With r2SCAN with HSE06's shift, we obtain for Zn-doped Ta2O5 glass (14 cation % Zn) (remark: a learned potential made the glass) a computed Tauc-plot optical bandgap of 4.69 eV and a RI at 633 nm of 2.099. With r2SCAN with HSE06's shift, we obtain for germanium-tellurium-selenium glass (49 at.% Ge, 33 at.% Te and 18 at.% Se) (remark: a learned potential made the glass; this method failed a lab check: Tauc gap, between like materials) a computed Tauc-plot optical bandgap of 0.487 eV. With r2SCAN with HSE06's shift, we obtain for Si32.9Sr3.7O51.4N12.1 glass (remark: a learned potential made the glass) a computed Tauc-plot optical bandgap of 6.05 eV and a RI at 633 nm of 1.599. Calculations on germanium-antimony-tellurium glass (14 at.% Ge, 22 at.% Sb and 64 at.% Te) with r2SCAN with HSE06's shift (remark: a learned potential made the glass; this method failed a lab check: Tauc gap, between like materials) yield a computed Tauc-plot optical bandgap of 0.526 eV. Calculations on Zr11.2Si9.4Hf8.6Y8.2O46.3N16.3 glass with r2SCAN with HSE06's shift (remark: a learned potential made the glass) yield a computed Tauc-plot optical bandgap of 3.89 eV and a RI at 633 nm of 2.134. Calculations on Hf19.2Zr15.7O55.3N9.8 glass with r2SCAN with HSE06's shift (remark: a learned potential made the glass) yield a computed Tauc-plot optical bandgap of 3.89 eV and a RI at 633 nm of 2.270. With r2SCAN with HSE06's shift, we obtain for Y-Ta-O glass (cation ratio Y:Ta = 52:48) (remark: a learned potential made the glass) a computed Tauc-plot optical bandgap of 4.89 eV and a RI at 633 nm of 2.076. With r2SCAN with HSE06's shift, we obtain for arsenic-selenium-sulfur glass (36 at.% As, 14 at.% Se and 50 at.% S) (remark: a learned potential made the glass; this method failed a lab check: Tauc gap, between like materials) a computed Tauc-plot optical bandgap of 1.90 eV. Calculations on Si-Sr-Ti-O glass (cation ratio Si:Sr:Ti = 70:15:15) with r2SCAN with HSE06's shift (remark: a learned potential made the glass) yield a computed Tauc-plot optical bandgap of 4.27 eV and a RI at 633 nm of 1.632. With r2SCAN with HSE06's shift, we obtain for amorphous Si70B16Mg14 oxynitride with 61% N (remark: a learned potential made the glass) a computed Tauc-plot optical bandgap of 5.03 eV and a RI at 633 nm of 1.833. Calculations on amorphous Si52Y39Al9 oxide with r2SCAN with HSE06's shift (remark: a learned potential made the glass) yield a computed Tauc-plot optical bandgap of 6.31 eV and a RI at 633 nm of 1.699. Calculations on Hf-Y-Sr-O glass (cation ratio Hf:Y:Sr = 54:36:10) with r2SCAN with HSE06's shift (remark: a learned potential made the glass) yield a computed Tauc-plot optical bandgap of 5.45 eV and a RI at 633 nm of 2.009.